compound; space group; system; theory; remark; result
tetragonal Pb4SnS3Se2; I4/mmm; +2% [110] uniaxial strain; r2SCAN; -; "strain energy per atom 4.040 meV atom⁻¹; axial stress under uniaxial loading (tensile positive) 2.311 GPa"
In3AlNAs3; P3m1; +2.4% biaxial strain in the (0001) plane, other dimensions held; HSE06; -; "strain energy per atom 13.45 meV atom⁻¹; average of the two in-plane principal stresses (tension taken as positive) 3.625 GPa"
hexagonal WSi2; P6222; -1.6% uniaxial strain along [1-100]; PBEsol; -; "strain energy per atom 4.552 meV atom⁻¹; axial stress under uniaxial loading (tensile positive) -6.927 GPa"
cubic AlN; Fm-3m; +1.5% [001] uniaxial strain; MEAM (force field); -; "strain energy per atom 2.101 meV atom⁻¹; axial stress under uniaxial loading (tensile positive) 5.027 GPa"
ramsdellite TiO2; Pnma; uniaxial [010] strain of +3%, laterally clamped; PET-OMAD-S (machine-learned potential); -; "strain energy per atom 10.34 meV atom⁻¹; axial stress under uniaxial loading (tensile positive) 9.681 GPa"
tetragonal Ni3P; I-4; -1.2% [001] uniaxial strain; MACE-MPA-0 (machine-learned potential); -; "strain energy per atom 0.759 meV atom⁻¹; axial stress under uniaxial loading (tensile positive) -1.869 GPa"
tetragonal Sn3Ge3Se5Te; P4mm; +0.8% (001) biaxial strain; PET-OMat-S (machine-learned potential); -; "strain energy per atom 1.302 meV atom⁻¹; average of the two in-plane principal stresses (tension taken as positive) 0.957 GPa"
MgLa2GeO6; R-3; -2% biaxial strain in the (0001) plane; MACE-MPA-0 (machine-learned potential); -; "strain energy per atom 9.915 meV atom⁻¹; average of the two in-plane principal stresses (tension taken as positive) -6.809 GPa"
orthorhombic Zn3STe2; C222; -0.75% (001) biaxial strain; MACE-MPA-0 (machine-learned potential); -; "strain energy per atom 0.593 meV atom⁻¹; average of the two in-plane principal stresses (tension taken as positive) -0.545 GPa"
orthorhombic Sc2O3; Pbca; (100)-plane biaxial strain: +3.6%, cell clamped out of plane; rigid-ion Morse (force field); -; "strain energy per atom 38.34 meV atom⁻¹; average of the two in-plane principal stresses (tension taken as positive) 13.22 GPa"
rhombohedral TiSn2S3Se3; R3; -2% [11-20] uniaxial strain; r²SCAN+D3(BJ); -; "strain energy per atom 3.085 meV atom⁻¹; axial stress under uniaxial loading (tensile positive) -2.022 GPa"
tetragonal BaCu2O2; I4_1/amd; +3% [001] uniaxial strain; optB88-vdW; -; "strain energy per atom 4.895 meV atom⁻¹; axial stress under uniaxial loading (tensile positive) 3.054 GPa"
GaAl5P6; P31m; +1% uniaxial strain along [11-20], other dimensions held; PBEsol; -; "strain energy per atom 0.922 meV atom⁻¹; axial stress under uniaxial loading (tensile positive) 1.510 GPa"
SrCaAg2AsP; P-3m1; +3% biaxial strain in the (0001) plane; PBEsol; -; "strain energy per atom 20.48 meV atom⁻¹; average of the two in-plane principal stresses (tension taken as positive) 4.714 GPa"
monoclinic La6AgAuO12; C2/m; -3% (001) biaxial strain; MACE-MPA-0 (machine-learned potential); -; "strain energy per atom 21.37 meV atom⁻¹; average of the two in-plane principal stresses (tension taken as positive) -7.330 GPa"
B19 MoRh; Pmma; +2% biaxial strain in the (100) plane, other dimensions held; SevenNet-0 (machine-learned potential); -; "strain energy per atom 20.22 meV atom⁻¹; average of the two in-plane principal stresses (tension taken as positive) 10.39 GPa"
orthorhombic Ba4Mg4AsP3O2; Amm2; -1.5% (010) biaxial strain; PBEsol; -; "strain energy per atom 4.330 meV atom⁻¹; average of the two in-plane principal stresses (tension taken as positive) -2.061 GPa"
trigonal CaBi2O6; P-31m; +1% (10-10) biaxial strain; r2SCAN; -; "strain energy per atom 1.004 meV atom⁻¹; average of the two in-plane principal stresses (tension taken as positive) 1.333 GPa"
trigonal Pb5SnSe6; P-3m1; +2% [0001] uniaxial strain; PBEsol; -; "strain energy per atom 1.699 meV atom⁻¹; axial stress under uniaxial loading (tensile positive) 1.002 GPa"
wolframite-type GaTaO4; -; (010)-plane biaxial strain: +2%, cell clamped out of plane; PET-OMAD-S (machine-learned potential); -; "strain energy per atom 12.19 meV atom⁻¹; average of the two in-plane principal stresses (tension taken as positive) 8.814 GPa"
CsTmS2; R-3m; +2% biaxial strain in the (0001) plane, other dimensions held; SevenNet-l3i5 (machine-learned potential); -; "strain energy per atom 6.919 meV atom⁻¹; average of the two in-plane principal stresses (tension taken as positive) 1.864 GPa"
TiCo; Pm-3m; -3.6% uniaxial strain along [111]; PET-OMat-S (machine-learned potential); -; "strain energy per atom 10.28 meV atom⁻¹; axial stress under uniaxial loading (tensile positive) -7.024 GPa"
rhombohedral Ca2AuO2Cl; R-3m; +2% (0001) biaxial strain; PBEsol; -; "strain energy per atom 5.288 meV atom⁻¹; average of the two in-plane principal stresses (tension taken as positive) 2.398 GPa"
hexagonal Cu7Ag; P-6m2; +0.75% (10-10) biaxial strain; MACE-MPA-0 (machine-learned potential); -; "strain energy per atom 0.800 meV atom⁻¹; average of the two in-plane principal stresses (tension taken as positive) 1.319 GPa"
Rb2GeClBr5; I4mm; +2.4% biaxial strain in the (001) plane, other dimensions held; PBEsol; -; "strain energy per atom 2.626 meV atom⁻¹; average of the two in-plane principal stresses (tension taken as positive) 0.577 GPa"
monoclinic VAu4; C2/m; under +3.6% shear between [010] and [100]; MACE-MPA-0 (machine-learned potential); -; "strain energy per atom 3.720 meV atom⁻¹; σ_shear 1.925 GPa"
A15 V3Pd; -; under +1.2% shear between [110] and [001]; MEAM (force field); -; "strain energy per atom 0.414 meV atom⁻¹; σ_shear 0.770 GPa"
orthorhombic Fe3Ir2PdNi6; Pmm2; (001)-plane biaxial strain: +2.4%, cell clamped out of plane; SevenNet-l3i5 (machine-learned potential); -; "strain energy per atom 18.24 meV atom⁻¹; average of the two in-plane principal stresses (tension taken as positive) 9.574 GPa"
trigonal K2NaTa3O9; P-3m1; -0.8% (0001) biaxial strain; MACE-MPA-0 (machine-learned potential); -; "strain energy per atom 1.654 meV atom⁻¹; average of the two in-plane principal stresses (tension taken as positive) -2.573 GPa"
orthorhombic RuRhCo6; Pmm2; (001)-plane biaxial strain: +2%, cell clamped out of plane; PBEsol; doubtful; strain energy per atom 15.00 meV atom⁻¹
β-quartz SiO2; -; -2.4% [0001] uniaxial strain; non-SCC DFTB (tight binding); -; "strain energy per atom 2.207 meV atom⁻¹; axial stress under uniaxial loading (tensile positive) -2.193 GPa"
trigonal MgPb3Sn2Se6; P3m1; +2% [11-20] uniaxial strain; SevenNet-l3i5 (machine-learned potential); -; "strain energy per atom 1.476 meV atom⁻¹; axial stress under uniaxial loading (tensile positive) 0.852 GPa"